DFT results

[r2SCAN+rVV10] SiO2(101) (α-cristobalite, 4.9 NH2/nm²), reaction N-H* + SiH3(NiPr2) → N-SiH3* + HNiPr2 (first ligand exchange), A_cell = 1.63 nm² (remark: the surface is metastable, as it has a lower form): zero-point correction to the barrier height measured from the adsorbed reactants = -0.07 eV, vibrational zero-point contribution to the saddle-point energy relative to the reactants at infinite separation = -0.07 eV, ΔE_ZPE for reactant adsorption before reaction = 0.01 eV, change in zero-point energy from isolated reactants to isolated products = 0.03 eV
[r2SCAN+rVV10] polar orthorhombic (Pca21) HfO2 with Ni on 3.12% of the cation sites and compensating vacancies on 1.56% of the O sites, unstressed, one Hf31NiO63 SQS, uniform polarization inversion, SA-type oxygen displacement across the cation planes, Pbcm structure on the path (remark: this method missed its lab check; real films switch at far lower fields): intrinsic coercive field from the maximum slope of the switching path, forward = 17.1 MV/cm, intrinsic coercive field from the maximum slope of the switching path, backward = 17.2 MV/cm
[DFT (r2SCAN)] C54 TiSi2(001) / 7.7 Cl atoms per nm² / bcc Mo(110) junction, named from the bottom of the stack upward, surface meshes matched 4:11, strained up to 2% to fit, 13° angle between close-packed rows of adjacent crystals, a and c taken as the shortest and longest axes (remark: an idealized interface; a lower structure may exist): net charge per unit area of the Cl from Bader analysis = -5.4 e/nm²
[r2SCAN ΔSCF on r2SCAN+rVV10 geometries] 0.5 ML O(3-fold hollow)/Mo(110)-(2×1), surface Mo atom (bonded to O and 10 Mo, and to O of the adsorbate; 1.1 Å below the adsorbate-free surface's top heavy atom) beside intact adsorbed HCOOH, surface coverage 0.89 nm⁻² (remark: at best metastable, as a reacted form is lower): Mo 3d5/2 core-electron binding energy (CEBE) from EF on a scale anchored to one measured line = 228.18 eV, Mo 3d5/2 BE shift from the substrate signal = 0.28 eV, Mo 3d5/2 initial-state shift vs. the substrate line = 0.42 eV, Mo 3d5/2 final-state shift vs. the substrate line = -0.14 eV